First-principles data

When BiSc₂KO₆ in R3, No. 146 (under 8 GPa) is calculated with r2SCAN, the lowest optical phonon at the zone centre (negative if imaginary) is 139.4 cm⁻¹, the mean electronic relative permittivity is 4.590 and the long-wavelength refractive index (mean over directions) is 2.142.
We ran PET-OMat-S+D3(BJ) (machine-learned potential) on HfLi₂Cl₆ in R3̄, No. 148 (uniaxially strained by -1% along [112̄0]) and found that its lowest optical phonon at the zone centre (negative if imaginary) is 87.16 cm⁻¹.
When PtTl₂F₆ in Fm3̄m, No. 225 (constrained to the Cs₂PtF₆ lattice) is calculated with vdW-DF2, the computed smallest direct gap is 2.205 eV.
When Ni₃Li in Pm3̄m, No. 221 is calculated with PBEsol, the volume is 10.4 Å³ per atom.
When Zn₂Mg₃S₂SeTe₂ in Cm, No. 8 is calculated with PET-OMat-S (machine-learned potential), the shear modulus (Hill average) is 18.70 GPa, the Young's modulus (Hill average) is 49.28 GPa, the highest zone-centre vibration of the computed cell is 341.1 cm⁻¹, the energy of mixing from Zn5S2SeTe2 and Mg5S2SeTe2 in the Cm structure is 39.53 meV/atom, the Poisson's ratio (Hill average) is 0.318 and the longitudinal speed of sound in a polycrystal is 4.303 km/s.
When Al₇As₂Sb₅ in R3m, No. 160 (uniaxially strained by +1% along [112̄0]) is calculated with r2SCAN, the energy relative to the unstrained cell is 0.769 meV/atom and the uniaxial stress, positive in tension is 0.891 GPa.
When Mo₄W₂TaTi in P4/mmm, No. 123 is calculated with r2SCAN, the density of states within about 0.2 eV of the Fermi level is 0.552 states/eV per atom.
We ran r²SCAN+D3(BJ) on CuPS₄ in P1̄, No. 2 and found that its hole mass (harmonic mean over directions) is 1.778 m_e.